Computed values

W(110), with half a layer of O in threefold hollows (2×1), reaction [C6H6N]* + Ru(EtCp)2 → EtCp* + [C6H6N]Ru(EtCp) (Ru(EtCp)2 = bis(ethylcyclopentadienyl)ruthenium) at a full inhibitor layer of aniline (bound by aniline → C6H6N* + ½ H2; 3.5 per nm²), less one molecule per cell,, 1.70 nm² cell, gas at 10 Pa; transition-state theory on r2SCAN+rVV10 (remark: not checked against measurements; a lower path may exist; an inhibitor lifts off the surface, over an unknown barrier; from a constrained structure, not a true saddle; the final products' energy is unknown; with estimated vibrations); log10 of the net rate per site in s⁻¹, ignoring competing reactions (150 °C) -30.7; log10 of the net rate per site in s⁻¹, ignoring competing reactions (250 °C) -25.0; log10 of the net rate per site in s⁻¹, ignoring competing reactions (350 °C) -21.1
clean C54-TiSi2(001) surface, H2O adsorbed on a full inhibitor layer of butanal (bound by butanal → C4H7O* + H*; 3.8 per nm²), 1.57 nm² cell; r2SCAN+rVV10 (remark: this method missed its lab check on layers' densities and losses; the slab has a lower form); molecular adsorption energy (negative if bound) -0.51 eV
amorphous SiO2 with 4.1×10¹⁴ OH/cm², H2O adsorbed on a full inhibitor layer of butyl(dimethylamino)dimethylsilane (bound by SiMe2(nBu)(NMe2) + H* → SiC6H15* + C2H7N; 2.1 per nm²), 1.45 nm² cell, gas at 10 Pa; transition-state theory on r2SCAN+rVV10 (remark: this method missed its lab check on layers' densities and losses; one patch of a glass that a learned potential made; the slab has a lower form); log10 of the equilibrium fractional coverage by the intact molecule, ignoring reactions (250 °C) -7.7
amorphous TiO2 with 4.1×10¹⁴ OH/cm², reaction O-H* + HfCl4 → O-HfCl3* + HCl at a full inhibitor layer of trimethoxy(propyl)silane (bound by Si(nPr)(OMe)3 + H* → SiC5H13O2* + CH4O; 2.0 per nm²), 1.46 nm² cell, gas at 10 Pa; transition-state theory on optB88-vdW//r2SCAN+rVV10 (remark: not checked against measurements; from a constrained structure, not a true saddle; one patch of a glass that a learned potential made; the rate leaves out the wait in a deeper state, so may be far too fast; the top may be a constrained point on the way into the layer; with estimated vibrations); log10 of the net rate per site in s⁻¹, ignoring competing reactions (250 °C) 4.0; log10 of the net rate per site in s⁻¹, ignoring competing reactions (350 °C) 3.8
amorphous HfO2 with 6.7 OH per nm², reaction [C5H7O2]* + HfCpCl3 → Cl* + [C5H7O2]Hf(C5H5)Cl2* (HfCpCl3 = trichloro(cyclopentadienyl)hafnium) at a full inhibitor layer of acetylacetone (enol) (bound by Hacac + OH* → C5H7O2* + H2O; 3.3 per nm²), less one molecule per cell,, 1.19 nm² cell; rev-vdW-DF2//r2SCAN+rVV10 (remark: not checked against measurements; in the adsorbed product the ligand only bridges to the surface; one patch of a glass that a learned potential made); reaction energy (from the separated reactants to the adsorbed products) -0.28 eV
clean Cu(111), reaction C5H7N2* + H2O → IMe + OH* at a full inhibitor layer of 1,3-dimethylimidazol-2-ylidene (bound by IMe → C5H7N2* + ½ H2; 3.4 per nm²), 1.48 nm² cell; RPBE//r2SCAN+rVV10 (remark: r2SCAN+rVV10 missed its lab check on layers' densities and losses); activation barrier (from the adsorbed state) 1.38 eV; transition-state energy (relative to the separated reactants) 1.35 eV; reaction energy (from the separated reactants to the adsorbed products) 0.33 eV; reaction energy (from the separated reactants to the separated products) -0.81 eV; desorption energy of the gaseous product -1.14 eV
TiN (100), bare, reaction [C8H18O3P]* + Ru(tmm)(CO)3 → [C8H18O3P]Ru(tmm)(CO)2* + CO (Ru(tmm)(CO)3 = tricarbonyl(trimethylenemethane)ruthenium) at a full inhibitor layer of octylphosphonic acid (bound by OctPO3H2 → PC8H18O3* + ½ H2; 5.0 per nm²), less one molecule per cell,, 1.78 nm² cell; r2SCAN+rVV10 (remark: not checked against measurements; from a constrained structure, not a true saddle); transition-state energy (relative to the separated reactants) 3.31 eV
wurtzite CoO(0001) with 5.7 bridging OH per nm² (a model of native cobalt oxide), reaction Ru(tmm)(CO)3 → Ru(tmm)(CO)2* + CO (Ru(tmm)(CO)3 = tricarbonyl(trimethylenemethane)ruthenium) at a full inhibitor layer of ethanol (bound by EtOH + OH* → C2H5O* + H2O; 5.7 per nm²), 1.40 nm² cell, gas at 10 Pa; transition-state theory on optB88-vdW//r2SCAN+rVV10 (remark: not checked against measurements; from a constrained structure, not a true saddle; the inhibitors move aside, over an unknown barrier; this method nearly closes the oxide's gap; with estimated vibrations); log10 of the rate constant of the reaction from the adsorbed state in s⁻¹ (250 °C) -25.2
a-WO3 surface (4.1 OH nm⁻²) representing the native oxide of tungsten, reaction O-H* + MoO2Cl2 → O-MoO2Cl* + HCl at a full inhibitor layer of 3-hexyne (bound by hexyne + H* → C6H11*; 2.7 per nm²), 1.46 nm² cell; rev-vdW-DF2//r2SCAN+rVV10 (remark: not checked against measurements; from a constrained structure, not a true saddle; one patch of a glass that a learned potential made); transition-state energy (relative to the separated reactants) 1.30 eV; activation barrier (from the adsorbed state) 1.74 eV; shift of the transition-state energy by the inhibitor (inhibited less uninhibited surface, each at its best site) 1.41 eV
AlN(0001), with NH2 on three in four of the top Al atoms and NH3 on the rest, carrying the product of Ru(chd)(CO)3 → Ru(chd)(CO)2* + CO, reaction Ru(chd)(CO)2* + H2 → Ru(chd)(CO)(H2)* + CO (with further changes of bonds), 1.00 nm² cell; HSE06-D3(BJ)//r2SCAN+rVV10 (remark: not checked against measurements; a higher saddle may lie on the way; the ligand could probably leave far faster unaided; the polar slab has an unscreened field; the reference surface relaxed to a lower form; the saddle may be that of another motion; the surface rearranged as it relaxed); transition-state energy (relative to the separated reactants) 1.87 eV
clean Mo(110), (tert-butylimido)tris(dimethylamido)tantalum adsorbed on a full inhibitor layer of aniline (bound by aniline → C6H6N* + ½ H2; 2.6 per nm²), 1.54 nm² cell; optB88-vdW//r2SCAN+rVV10 (remark: not checked against measurements); molecular adsorption energy (negative if bound) -1.12 eV
amorphous MoO3 with 4.1 OH per nm² (a model of molybdenum's native oxide), tricarbonyl(trimethylenemethane)ruthenium adsorbed on a full inhibitor layer of pyridine (bound by pyridine → C5H4N* + H*; 2.0 per nm²), less one molecule per cell,, 1.46 nm² cell; transition-state theory on optB88-vdW//r2SCAN+rVV10 (remark: not checked against measurements; one patch of a glass that a learned potential made; with estimated vibrations); Arrhenius activation energy of molecular desorption (250 °C) 0.81 eV; log10 of the rate constant of molecular desorption in s⁻¹ (150 °C) 7.9; log10 of the rate constant of molecular desorption in s⁻¹ (250 °C) 9.8; log10 of the rate constant of molecular desorption in s⁻¹ (350 °C) 11.0
clean Ir(111), reaction RuCp2 → Ru(C5H5)* + C5H5* (RuCp2 = bis(cyclopentadienyl)ruthenium), 1.02 nm² cell; RPBE//r2SCAN+rVV10 (remark: r2SCAN+rVV10 missed its lab check on barriers; crowded by its periodic images; from a constrained structure, not a true saddle; the adsorbed molecule has a nearly broken bond); activation barrier (from the adsorbed state) 1.52 eV
bare CoSi2(111) slab with a Si-Co-Si top trilayer, reaction MoCl5 → MoCl4* + Cl*, 1.10 nm² cell, gas at 10 Pa; transition-state theory on optB88-vdW//r2SCAN+rVV10 (remark: r2SCAN+rVV10 missed its lab check on sticking probabilities; a lower, reacted state exists); Arrhenius activation energy of the reaction from the adsorbed state (250 °C) 0.05 eV; log10 of the rate constant of the reaction from the adsorbed state in s⁻¹ (250 °C) 12.0; log10 of the reverse rate constant in s⁻¹ (250 °C) 9.9; log10 of the forward rate per site in s⁻¹, ignoring the reverse reaction (250 °C) 4.1
disordered RuO2 layer on Ru(0001), with 3.8 OH per nm² (a model of ruthenium's native oxide), tricarbonyl(trimethylenemethane)ruthenium adsorbed on a full inhibitor layer of pyridine (bound by pyridine → pyridine*; 1.9 per nm²), less one molecule per cell,, 1.57 nm² cell; r2SCAN+rVV10 (remark: not checked against measurements; one patch of a glass that a learned potential made); molecular adsorption energy (negative if bound) -1.29 eV
ZnO(0001) (wurtzite, hydroxylated, bridging OH 5.6/nm²), reaction O-H* + Hf(NMe2)4 → O-Hf(NMe2)3* + HNMe2 (Hf(NMe2)4 = tetrakis(dimethylamido)hafnium) at a full inhibitor layer of aniline (bound by aniline + OH* → C6H6N* + H2O; 4.9 per nm²), less one molecule per cell,, 1.44 nm² cell, gas at 10 Pa; transition-state theory on HSE06-D3(BJ)//r2SCAN+rVV10 (remark: not checked against measurements; from a constrained structure, not a true saddle; its electronic state is in doubt; the final products' energy is unknown; the polar slab has an unscreened field; with estimated vibrations); log10 of the net rate per site in s⁻¹, ignoring competing reactions (150 °C) -47.3; log10 of the net rate per site in s⁻¹, ignoring competing reactions (250 °C) -39.7; log10 of the net rate per site in s⁻¹, ignoring competing reactions (350 °C) -34.5
amorphous Al2O3 with 7.2 OH nm⁻² after the reaction O-H* + MoO2Br2 → O-MoO2Br* + HBr, H2 adsorbed, 1.11 nm² cell; transition-state theory on r2SCAN+rVV10 (remark: not checked against measurements; one patch of a glass that a learned potential made; the slab has a lower form); Arrhenius activation energy of molecular desorption (250 °C) 0.02 eV; log10 of the prefactor of molecular desorption in s⁻¹ (250 °C) 13.2; log10 of the rate constant of molecular desorption in s⁻¹ (150 °C) 12.9; log10 of the rate constant of molecular desorption in s⁻¹ (250 °C) 12.9; log10 of the rate constant of molecular desorption in s⁻¹ (350 °C) 13.0; log10 of the rate constant of molecular desorption in s⁻¹ (450 °C) 13.0
bare Cu(111) surface relative to amorphous SiO2 with 4.1 OH nm⁻², initial uptake of (tert-butylimido)tris(dimethylamido)tantalum with no inhibitor, precursor at 10 Pa; transition-state theory on rev-vdW-DF2//r2SCAN+rVV10 (no better than guessing on published processes) (remark: this method missed its lab check on sticking probabilities; first steps on ideal surfaces, not a film's selectivity; one patch of a glass that a learned potential made; the slab has a lower form; this approach missed its lab check on selectivity; uptake on Cu(111) may be too high); log10 of the uptake rate on Cu(111) over that on SiO2 (350 °C) -4.4
Cu2O(100) with a bridging-OH density of 5.6 nm⁻² (copper native-oxide model), holding the O-WF5* left when WF6 reacts with O-H* and releases HF, H2 adsorbed, 1.43 nm² cell; transition-state theory on rev-vdW-DF2//r2SCAN+rVV10 (remark: not checked against measurements); log10 of the rate constant of molecular desorption in s⁻¹ (350 °C) 13.1; log10 of the rate constant of molecular desorption in s⁻¹ (450 °C) 13.0
clean Ru(0001), reaction [C5H14NSi]* + HfCp2Me2 → Me* + [C5H14NSi]Hf(C5H5)2Me* (HfCp2Me2 = bis(cyclopentadienyl)dimethylhafnium) at a full inhibitor layer of (dimethylamino)trimethylsilane (bound by SiMe3(NMe2) → SiC5H14N* + ½ H2; 1.9 per nm²), less one molecule per cell,, 1.57 nm² cell; r2SCAN+rVV10 (remark: not checked against measurements); reaction energy (from the separated reactants to the adsorbed products) -0.38 eV
Si0.5Ge0.5(100)-(2×1) with the dangling bond of each dimer atom saturated by one H, reaction Ge-H* + MoO2Cl2 → Ge-Cl* + MoHO2Cl, 1.22 nm² cell; optB88-vdW//r2SCAN+rVV10 (remark: r2SCAN+rVV10 missed its lab check on barriers; one random arrangement of the alloy); activation barrier (from the adsorbed state) 0.79 eV; transition-state energy (relative to the separated reactants) 0.26 eV
clean Co(0001), reaction C6H9* + H2O → hexyne + OH* at a full inhibitor layer of 3-hexyne (bound by hexyne → C6H9* + ½ H2; 3.4 per nm²), 1.47 nm² cell; r2SCAN+rVV10; Bader charge of the reacting O atom at the transition state -1.15 e; Bader charge of the reacting H atom at the transition state 0.44 e
bare cubic TaN(100), distorted, reaction Mo(cht)(CO)3 → C10H7MoO3* + H* (by C-H scission, on the surface's metal atoms; Mo(cht)(CO)3 = tricarbonyl(cycloheptatriene)molybdenum), 1.54 nm² cell; r2SCAN+rVV10 (remark: a structure isn't fully relaxed; the ideal slab's distortion is peculiar to this cell); Bader charge of the reacting Ta atom at the transition state 2.16 e; Bader charge of the reacting C atom at the transition state -0.39 e; Bader charge of the reacting H atom at the transition state -0.26 e
hydroxylated hexagonal La2O3(0001), with 10.0 OH per nm², reaction MoO2Cl2 → MoO2Cl* + Cl* at a full inhibitor layer of aniline (bound by aniline + OH* → C6H6N* + H2O; 3.3 per nm²), 1.20 nm² cell; optB88-vdW//r2SCAN+rVV10 (remark: not checked against measurements; other bonds change too; the slab has a lower form; the surface has many forms, and lower ones may exist); reaction energy (from the separated reactants to the adsorbed products) -1.40 eV